Calculated properties

| formula | system | theory | remark | ΔE relative to the polar phase [meV per 5-atom cell] |
|---|---|---|---|---|
| an α-In2Se3-type monolayer of AlGaSe2Te (Se-Al-Te-Ga-Se from the bottom) | the polar form is the one with its fourfold metal below, in a form with sixfold metals and the middle anion centred (AbCaB), on the polar form's lattice | DFT-PBEsol | not checked against measurements; rough, as the gap is nearly or fully closed; the gap closes away from the polar form, so it's sensitive to the k-mesh; the polar form is unstable | -219.53 |